DFT-r2SCAN predicts that tetragonal Ba2AlBi5 (I4mm) has a cell volume per atom of 34 Å3/atom.